DFT results

freestanding Hf$_{0.5}$Zr$_{0.5}$O$_2$ membrane with (001) faces and 8 cation layers, derived from the polar oIII polymorph (Pca2_1), [001] polar axis, Hf and Zr on alternating atomic planes, coverage per 26 Å² of 1 OH⁻ (positive face) and 1 H⁺ (negative face) by r²SCAN+rVV10 (remark: not checked against measurements) -> mean cation Bader charge Q$_B$ in cation layer 7 from the positively polarised surface 2.67 e, mean cation Bader charge Q$_B$ in cation layer 8 from the positively polarised surface 2.62 e
freestanding HfO$_2$ membrane with (111) faces and 8 cation layers, derived from the polar oIII polymorph (Pca2_1), polar axis along c, clean surfaces by r²SCAN+rVV10 (remark: not checked against measurements) -> mean cation Bader charge Q$_B$ in cation layer 7 from the positively polarised surface 2.67 e, mean cation Bader charge Q$_B$ in cation layer 8 from the positively polarised surface 2.64 e